1. germanium dangling bond back-bonded to three germanium atoms near the interface of SiO2 with Ge(001), 0.7 Å into the Ge from interface 1: HSE06 hybrid DFT (remark: one site in one model; one charge is only metastable; this method failed its lab check on Si and SiC) optical (vertical) transition level ε_opt(0→-1) above the valence band edge of Ge 0.37 eV, relaxation energy after the vertical transition from charge 0 to -1 0.42 eV, mass-weighted structural difference between the equilibrium geometries in charge states 0 and -1 4.5 amu^½ Å